Y2NBi [P4/nmm]
functional: PBEsol
softest optical mode frequency at q = 0 (negative if unstable): 49.62 cm⁻¹

InAlSe2 [Cc], point defect S_Se (site 2 of 2), 1 out of 16
functional: TM
remark: doubtful: it includes the strain energy of another functional's geometry
substitution energy E_sub: -0.39 eV

La3Ru2Cu4 [C2/m]
functional: r2SCAN+SOC
remark: doubtful: it includes the strain energy of another functional's geometry
ΔHf: -0.12 eV/atom

WMo [Amm2], neutral point defect Mo_W (site 3 of 3), Mo-rich limit, 36-atom supercell
functional: PBEsol
E_form: -0.01 eV

NiNbGe2 [P4/nmm], neutral point defect V_Ge (4-fold site), 32-site supercell, all Δμ = 0 relative to the elemental phases
functional: r²SCAN
remark: doubtful
E_form: 2.87 eV

Cd3Zn2Se4Te [R3m], neutral point defect V_Zn (next to 4 Se), 40-atom supercell
functional: B3PW91
remark: doubtful: the moment doesn't fit the electron count, so bands are partly filled on this k-mesh
computed largest energy gap near the Fermi level: 0.881 eV
computed electronic gap between occupied and empty levels: 0.000 eV
net spin magnetization integrated over the cell: 1 Bohr magnetons
maximum spin magnetic moment on a single atom: 0.203 Bohr magnetons

Ti3Fe4Ga [P4/mmm]
functional: PBEsol
c33: 388.1 GPa
c44: 81.10 GPa
ν (Hill average): 0.290
vL (polycrystal): 6.810 km/s
S-wave velocity of the polycrystalline material: 3.701 km/s
Debye characteristic temperature from elastic data: 534.5 K

ScTiNi [Pnma], (001) face, 11.0 Å slab
functional: PET-OMat-S (machine-learned potential)
surface energy σ: 1.58 J m-2

Na5PuO6 [C2/m], point defect S_O (site 1 of 2), 1 out of 18
functional: rVV10+U
net spin magnetization integrated over the cell: 3 Bohr magnetons
maximum spin magnetic moment on a single atom: 1.606 Bohr magnetons

CdSiN2 [Pna2_1]
functional: HISS
computed largest energy gap near the Fermi level: 3.545 eV
computed electronic gap between occupied and empty levels: 3.545 eV

CdHg4Se2Te3 [I-4m2], (100) face, 6.8 Å slab
functional: r²SCAN
ionization potential: 5.19 eV

Sr3Pd2As3 [Cmcm], (001) face, 7.9 Å slab
functional: PBEsol
workfunction: 4.10 eV

Al5P3As2 [C2], neutral point defect V_P (site 2 of 2), 30-atom supercell
functional: DD-r2SCANH
remark: doubtful
computed largest energy gap near the Fermi level: 1.071 eV

IrCu8 [I4/mmm], (100) surface, 7.6 Å film
functional: HSE06
workfunction: 4.27 eV

Fe3Pt4Cu [P4/mmm]
functional: PBEsol
electronic density of states near the Fermi level (within about 0.4 eV): 0.775 states/eV per atom
electron spin polarization in an energy window around EF: -19.33 %
Voigt–Reuss–Hill shear modulus: 100.7 GPa
modulus of elasticity (Hill average): 263.5 GPa
c11: 412.3 GPa
c12: 102.5 GPa

Zr3Ti3C2N4 [Pmm2], point defect Hf_Zr (next to 6 N), dopant: Hf, 16.7%
functional: PBEsol
electronic density of states near the Fermi level (within about 0.4 eV): 0.331 states/eV per atom

Ba2Cu2CoO2S2 [I4/mmm], neutral point defect V_Cu, 36-atom supercell
functional: r²SCAN
average outward breathing displacement of the defect's nearest neighbours: 0.041 Å
largest displacement of a host atom: 0.099 Å

Cs2U2O7 (cesium diuranate) [C2/m], neutral point defect V_O (4-fold site), 33-atom supercell
functional: DD-r2SCANH
net spin magnetization integrated over the cell: 2 Bohr magnetons
maximum spin magnetic moment on a single atom: 1.106 Bohr magnetons

MnFe3Ni2 [P4mm]
functional: PBEsol
lattice parameter along the a axis: 2.821 Å
unit-cell parameter c: 8.538 Å
crystallographic density Dx: 8.303 g/cm3
average nearest-neighbor distance: 2.431 Å
separation of the closest pair of atoms: 2.406 Å

ZrS3 (zirconium trisulfide) [P2_1/m]
functional: LDA
V/N: 19.5 Å³/atom

Zr3ZnIn2 [P4/mmm]
functional: HSE12s
electronic density of states near the Fermi level (within about 0.4 eV): 0.554 states/eV per atom

Cu3Au-type Mn3Sb, (111) face, 6.5 Å slab
functional: rev-vdW-DF2
remark: doubtful: it includes the strain energy of another functional's geometry
surface energy σ: 1.17 J m-2

Sr4CaB3N6 [Im-3m]
functional: MS-B86bl
electronic density of states near the Fermi level (within about 0.4 eV): 0.388 states/eV per atom

CaZn2GaAl [I-4m2], point defect Mg_Zn, 1 out of 10
functional: r²SCAN
substitution energy E_sub: 0.90 eV